Computed values

Calculations on diffusion of the pair of substitutional Ta and a vacancy on Al sites along the coincidence interface of Al3Sc(111) with O-terminated α-quartz SiO2(0001) (matched at 3:4 surface cells, rotated by 30°, SiO2 strained by 1.7% and 1.7%) with DFT-PBEsol (remark: the same calculation in r2SCAN missed its lab check; an idealized interface; a lower structure may exist) yield a migration barrier (along [10-1]) of 3.18 eV, a migration barrier (along [-12-1]) of 3.18 eV, a migration barrier in the easiest direction minus the bulk's of 1.68 eV and a migration barrier in the easiest direction minus the bulk's, plus the segregation energy of -0.41 eV.
With DFT-r2SCAN, we obtain for diffusion of the interstitial F along the Σ5 (310)[001] symmetric tilt grain boundary in fluorite NiSi2 (remark: not checked against measurements) a migration barrier (along [001]) of 2.01 eV, a migration barrier (along [1-30]) of 2.01 eV, a migration barrier in the easiest direction minus the bulk's of 1.03 eV and a migration barrier in the easiest direction minus the bulk's, plus the segregation energy of -1.36 eV.
Calculations on vacancy-mediated migration of Os in Si2 Ti1 in #70 (on Ti's site, paired with a vacancy of Ti, axes a < b < c) with optB86b-vdW on r²SCAN geometries (remark: not checked against measurements; activation energies built on it missed their lab check) yield a migration barrier (along [011]) of 4.27 eV, a upper bound on the migration barrier (in all three dimensions) of 4.62 eV and a top of the highest hop in which the guest moves (above the lowest guest-vacancy pair) of 4.27 eV.
Calculations on Ca migration by the vacancy mechanism in HfC in Fm-3m (on Hf's site, paired with a vacancy of Hf) with RPBE on r²SCAN geometries (remark: not checked against measurements; an upper bound; a lower path may be missing; activation energies built on it missed their lab check) yield a migration barrier (in all three dimensions) of 4.94 eV and a top of the highest hop in which the guest moves (above the lowest guest-vacancy pair) of 4.06 eV.